DFT results

Ga3InCo2Y4 (space group Cm), +1.5% uniaxial deformation along [010]
functional: DFT-r2SCAN
longest distance from Co to its first shell of neighbours: 3.125 Å

Ni2CoSe4 (space group C2/m), under biaxial strain of +0.5% in the (010) plane
functional: DFT-r2SCAN
longest distance from Co to its first shell of neighbours: 2.776 Å
strain normal to the (010) plane: -0.456 %

Co3NiSi8 (space group Cmmm), under biaxial strain of -1.6% in the (001) plane
functional: DFT-r2SCAN
longest distance from Co to its first shell of neighbours: 2.297 Å
strain normal to the (001) plane: 1.316 %

Ru3Ir4Co (space group Amm2)
functional: DFT-r2SCAN
longest distance from Co to its first shell of neighbours: 2.694 Å

TiTaHfCo6Si6 (space group Fmm2)
functional: DFT-r2SCAN
longest distance from Co to its first shell of neighbours: 2.213 Å

AlCoFe2Sc2 (space group C2/m), under biaxial strain of -1% in the (100) plane
functional: DFT-PBEsol
longest distance from Co to its first shell of neighbours: 2.471 Å
strain normal to the (100) plane: 1.074 %

NiCo2Zr2 (space group Immm), under biaxial strain of +0.8% in the (001) plane
functional: DFT-r2SCAN
longest distance from Co to its first shell of neighbours: 2.804 Å
strain normal to the (001) plane: -0.975 %

Co3Fe (space group Pmmn), under an applied pressure of 5 GPa
functional: DFT-PBEsol
longest distance from Co to its first shell of neighbours: 2.465 Å
change in volume: -2.229 %

Ni3CoCa2 (space group C2/m), +3.6% uniaxial deformation along [010]
functional: DFT-PBEsol
longest distance from Co to its first shell of neighbours: 2.487 Å
mean transverse strain: -0.912 %

GaCoGe (space group Pnma), under biaxial strain of -2.25% in the (001) plane
functional: DFT-r2SCAN
longest distance from Co to its first shell of neighbours: 2.627 Å
strain normal to the (001) plane: 2.127 %

Al5GaCo6 (space group Cmmm), under biaxial strain of -0.5% in the (001) plane
functional: DFT-r2SCAN
longest distance from Co to its first shell of neighbours: 2.453 Å
strain normal to the (001) plane: 0.412 %

Ni2CoMoSi5 (space group Imm2), under biaxial strain of +1% in the (100) plane
functional: DFT-r2SCAN
longest distance from Co to its first shell of neighbours: 2.406 Å
strain normal to the (100) plane: -0.727 %

Co2IrNb (space group Amm2)
functional: DFT-r2SCAN
longest distance from Co to its first shell of neighbours: 2.824 Å

Ir3Co4 (space group Immm), at 6 GPa
functional: DFT-PBEsol
longest distance from Co to its first shell of neighbours: 2.592 Å
change in volume: -1.906 %

Pd2Co (space group Immm), under biaxial strain of +2.25% in the (001) plane
functional: DFT-PBEsol
longest distance from Co to its first shell of neighbours: 2.740 Å
strain normal to the (001) plane: -1.884 %

CoCs2SeSF (space group Cm), -1% uniaxial deformation along [11-20]
functional: DFT-HSE06
longest distance from Co to its first shell of neighbours: 2.460 Å
mean transverse strain: 0.229 %

Co5Cu (space group Cmmm)
functional: DFT-r2SCAN
longest distance from Co to its first shell of neighbours: 2.555 Å

Pt7Co6Fe (space group C2/m), under biaxial strain of +1% in the (001) plane
functional: DFT-PBEsol
longest distance from Co to its first shell of neighbours: 2.678 Å
strain normal to the (001) plane: -0.885 %

TaCoTe2 (space group P21/c), at 6 GPa
functional: r2SCAN+D3(BJ)
longest distance from Co to its first shell of neighbours: 2.830 Å
change in volume: -9.927 %

Ni2PtCo3 (space group P2/m), +2.25% uniaxial deformation along [010]
functional: DFT-PBEsol
longest distance from Co to its first shell of neighbours: 2.601 Å
mean transverse strain: -0.598 %

IrCoW2 (space group Pmma), under biaxial strain of -0.75% in the (010) plane
functional: DFT-r2SCAN
longest distance from Co to its first shell of neighbours: 2.739 Å
strain normal to the (010) plane: 0.498 %

CoMnV6 (space group Cmmm)
functional: DFT-r2SCAN
longest distance from Co to its first shell of neighbours: 2.534 Å

Co2Ca2N3 (space group C2/m), under an applied pressure of 5 GPa
functional: DFT-PBEsol
longest distance from Co to its first shell of neighbours: 1.918 Å
change in volume: -3.573 %

Ni5PdCo3Fe3 (space group Pmm2), under an applied pressure of 16 GPa
functional: DFT-PBEsol
longest distance from Co to its first shell of neighbours: 2.518 Å
change in volume: -5.996 %